YGa2 (P6/mmm) was studied in r²SCAN, where its phonon cutoff energy equals 35 meV. Pt5Se4 (P21/c) was studied in PBEsol, where its phonon cutoff energy equals 31 meV. Within r²SCAN, Ti2InN MAX phase is found to have a phonon cutoff energy of 72 meV. Within r²SCAN, Ti3VC4 (Cmmm) is found to have a phonon cutoff energy of 95 meV. Within PBEsol + spin-orbit coupling, monoclinic IrTe2 (C2/m) is found to have a phonon cutoff energy of 26 meV. hexagonal ScNi3Ga2 (P6_3/mmc) was studied in r²SCAN, where its phonon cutoff energy equals 34 meV. Within r²SCAN, orthorhombic Sr4GaSi3 (Pmm2) is found to have a phonon cutoff energy of 40 meV. Within PBEsol + spin-orbit coupling, Hf6NiGa2 (P-62m) is found to have a phonon cutoff energy of 28 meV. Within r²SCAN, rhombohedral Pd3Se2 (R32) is found to have a phonon cutoff energy of 27 meV. tetragonal ThAu2Al2 (P4/nmm) was studied in r²SCAN, where its phonon cutoff energy equals 42 meV. hexagonal BaZnSn (P6_3/mmc) was studied in PBEsol + spin-orbit coupling, where its phonon cutoff energy equals 22 meV. tetragonal DyRh2Si2 (I4/mmm) was studied in r²SCAN, where its phonon cutoff energy equals 56 meV. L12 TiPt3 was studied in r²SCAN, where its phonon cutoff energy equals 32 meV. orthorhombic SrMg2Au (Cmcm) was studied in PBEsol + spin-orbit coupling, where its phonon cutoff energy equals 30 meV. cubic NiGaSn (F-43m) was studied in PBEsol + spin-orbit coupling, where its phonon cutoff energy equals 28 meV. Within r²SCAN, monoclinic Ba2Ni5Ge4 (C2/m) is found to have a phonon cutoff energy of 39 meV. orthorhombic HfZnGaAl (Pmmm) was studied in r²SCAN, where its phonon cutoff energy equals 41 meV. Rh2ZrIn (I4/mmm) was studied in r²SCAN, where its phonon cutoff energy equals 30 meV. Within r²SCAN, trigonal Ni2Ga3 (P-3m1) is found to have a phonon cutoff energy of 35 meV. L10 PtZn was studied in PBEsol + spin-orbit coupling, where its phonon cutoff energy equals 28 meV. Within r²SCAN, tetragonal CaPd2As2 (I4/mmm) is found to have a phonon cutoff energy of 31 meV. Y4Rh7Sn6 (Im-3m) was studied in PBEsol + spin-orbit coupling, where its phonon cutoff energy equals 30 meV. Within r²SCAN, Sc3PtZn2 (P-3m1) is found to have a phonon cutoff energy of 34 meV. Within r²SCAN, orthorhombic BaPtIn2 (Cmcm) is found to have a phonon cutoff energy of 19 meV.